First-principles data

compound	space group	functional	energy gain of noncollinear order over the lowest collinear state [meV per magnetic atom]	energy gain of noncollinear order at fixed geometry [meV per magnetic atom]	energy gain of noncoplanar order over the lowest coplanar or collinear state [meV per magnetic atom]	energy gain of the lowest magnetic state found (collinear or noncollinear) over the trial's own order [meV per magnetic atom]	net magnetization per magnetic atom after relaxation of the spin directions [μ_B]	magnetisation with non-collinear order allowed [T]
orthorhombic CaFeO3	-	r²SCAN	0.0	0.0	0.0	0.0	3.89	0.86
GdMgAu	P-62m	r²SCAN	0.0	0.0	0.0	21.9	0.00	0.00